First-principles data

crystal & system & functional & shortest Al–Al bond length [Å] & d$_{max}$(Al–Al) [Å] & bond length between surface Al and adsorbate Cl [Å] & bond length between surface Al and adsorbate Ta [Å] \\
\hline
bare Al(111) & surface Al atom (bonded to 6 Al, and to Cl and Ta of the adsorbate; 0.4 Å above the adsorbate-free surface's top heavy atom) beside intact adsorbed TaCl5, coverage 0.91 per nm² & r2SCAN+rVV10 & 2.79 & 2.90 & 2.32 & 3.13 \\